Simulation summary

Calculations on Cs2LiYF6 (space group Fm-3m) (element: F) with r2SCAN+rVV10 yield a principal EFG component Vzz at F of 2.17 10²¹ V/m² and a F quadrupolar asymmetry parameter ηQ of 0.00.